Ga$_{3}$Fe$_{5}$ (I4/mmm, No. 139) by r2SCAN => bulk modulus 144 GPa